Computed values

According to DFT (r2SCAN), SnZr2Sc (P4/mmm) has a hyperbolic bandwidth of 0.00 eV and an absorptive part ε2 of the interband dielectric function averaged from 800 to 2500 nm of 47.
At the DFT (r2SCAN) level, ordered CaPd2Ga1.5Al0.5 (P-4m2) shows a hyperbolic bandwidth of 0.00 eV and an absorptive part ε2 of the interband dielectric function averaged from 800 to 2500 nm of 45.
At the DFT (r2SCAN) level, CoFeYSi2 (I-4m2) shows a hyperbolic bandwidth of 0.00 eV and an absorptive part ε2 of the interband dielectric function averaged from 800 to 2500 nm of 24.
At the r²SCAN+rVV10 level, LaCaSeS (R3m) shows a hyperbolic bandwidth of 0.00 eV and an absorptive part ε2 of the interband dielectric function averaged from 800 to 2500 nm of 3.7.
According to DFT (r2SCAN), ZnAg8Ca3 (R3m) has a hyperbolic bandwidth of 0.00 eV and an absorptive part ε2 of the interband dielectric function averaged from 800 to 2500 nm of 37.
According to DFT (r2SCAN), Al8Sc3La (P3m1) has a hyperbolic bandwidth of 0.00 eV and an absorptive part ε2 of the interband dielectric function averaged from 800 to 2500 nm of 41.
At the DFT (r2SCAN) level, Rh4Mo3 (Immm) shows a hyperbolic bandwidth of 0.00 eV and an absorptive part ε2 of the interband dielectric function averaged from 800 to 2500 nm of 63.
According to DFT (r2SCAN), Rh4MoZr5 (P4/mmm) has a hyperbolic bandwidth of 0.00 eV and an absorptive part ε2 of the interband dielectric function averaged from 800 to 2500 nm of 41.
According to DFT (r2SCAN), MgPd6Si4 (P-6m2) has a hyperbolic bandwidth of 0.00 eV and an absorptive part ε2 of the interband dielectric function averaged from 800 to 2500 nm of 36.
At the DFT (r2SCAN) level, GaZn2Au2Y (P-3m1) shows a hyperbolic bandwidth of 0.00 eV and an absorptive part ε2 of the interband dielectric function averaged from 800 to 2500 nm of 55.
According to DFT (r2SCAN), Au2CuLa2 (C2/m) has a hyperbolic bandwidth of 0.00 eV and an absorptive part ε2 of the interband dielectric function averaged from 800 to 2500 nm of 44.
At the DFT (r2SCAN) level, Nb2TaTiC4 (P2/m) shows a hyperbolic bandwidth of 0.00 eV and an absorptive part ε2 of the interband dielectric function averaged from 800 to 2500 nm of 14.
At the DFT (r2SCAN) level, AgPd2LiH2 (Cmmm) shows a hyperbolic bandwidth of 0.00 eV and an absorptive part ε2 of the interband dielectric function averaged from 800 to 2500 nm of 4.1.
According to DFT (r2SCAN), Ti5Nb2Mo4 (P-1) has a hyperbolic bandwidth of 0.00 eV and an absorptive part ε2 of the interband dielectric function averaged from 800 to 2500 nm of 60.
According to DFT (r2SCAN), Sr3Au4Ga4 (Immm) has a hyperbolic bandwidth of 0.00 eV and an absorptive part ε2 of the interband dielectric function averaged from 800 to 2500 nm of 42.
According to DFT (r2SCAN), Zn7Sc2 (Cmcm) has a hyperbolic bandwidth of 0.00 eV and an absorptive part ε2 of the interband dielectric function averaged from 800 to 2500 nm of 50.
According to DFT (r2SCAN), SnTi3O (Cmcm) has a hyperbolic bandwidth of 0.00 eV and an absorptive part ε2 of the interband dielectric function averaged from 800 to 2500 nm of 37.
At the DFT (r2SCAN) level, ZnAgMg (P-6m2) shows a hyperbolic bandwidth of 0.00 eV and an absorptive part ε2 of the interband dielectric function averaged from 800 to 2500 nm of 43.
At the DFT (r2SCAN) level, InAuHf2 (P4/mmm) shows a hyperbolic bandwidth of 0.00 eV and an absorptive part ε2 of the interband dielectric function averaged from 800 to 2500 nm of 38.
At the DFT (r2SCAN) level, In2Pd2Mg (P4/mbm) shows a hyperbolic bandwidth of 0.00 eV and an absorptive part ε2 of the interband dielectric function averaged from 800 to 2500 nm of 22.
At the DFT (r2SCAN) level, Ni7Mg3B2 (R-3m) shows a hyperbolic bandwidth of 0.00 eV and an absorptive part ε2 of the interband dielectric function averaged from 800 to 2500 nm of 53.
At the DFT (r2SCAN) level, Sn2Au2La (P4/nmm) shows a hyperbolic bandwidth of 0.00 eV and an absorptive part ε2 of the interband dielectric function averaged from 800 to 2500 nm of 27.
According to DFT (r2SCAN), CaY3Si8 (P-4m2) has a hyperbolic bandwidth of 0.00 eV and an absorptive part ε2 of the interband dielectric function averaged from 800 to 2500 nm of 33.
At the DFT (r2SCAN) level, Al8Co4Hf (I4/mmm) shows a hyperbolic bandwidth of 0.00 eV and an absorptive part ε2 of the interband dielectric function averaged from 800 to 2500 nm of 46.
According to DFT (r2SCAN), InNi9Sb2 (P4/mmm) has a hyperbolic bandwidth of 0.00 eV and an absorptive part ε2 of the interband dielectric function averaged from 800 to 2500 nm of 57.
At the DFT (r2SCAN) level, Ca3Cu2Zn3 (Cmcm) shows a hyperbolic bandwidth of 0.00 eV and an absorptive part ε2 of the interband dielectric function averaged from 800 to 2500 nm of 44.
According to DFT (r2SCAN), In3CuSc5 (P6_3/mcm) has a hyperbolic bandwidth of 0.00 eV and an absorptive part ε2 of the interband dielectric function averaged from 800 to 2500 nm of 38.
According to DFT (r2SCAN), Sn7ZnBa2 (P-4m2) has a hyperbolic bandwidth of 0.21 eV and an absorptive part ε2 of the interband dielectric function averaged from 800 to 2500 nm of 33.
According to DFT (r2SCAN), Zn3Mg5Sr (Cmcm) has a hyperbolic bandwidth of 0.00 eV and an absorptive part ε2 of the interband dielectric function averaged from 800 to 2500 nm of 52.
At the DFT (r2SCAN) level, InRuZr6 (R-3) shows a hyperbolic bandwidth of 0.00 eV and an absorptive part ε2 of the interband dielectric function averaged from 800 to 2500 nm of 49.
At the DFT (r2SCAN) level, HfMgLa2 (P4/mmm) shows a hyperbolic bandwidth of 0.00 eV and an absorptive part ε2 of the interband dielectric function averaged from 800 to 2500 nm of 48.
At the DFT (r2SCAN) level, Al3Cu (Pnma) shows a hyperbolic bandwidth of 0.00 eV and an absorptive part ε2 of the interband dielectric function averaged from 800 to 2500 nm of 79.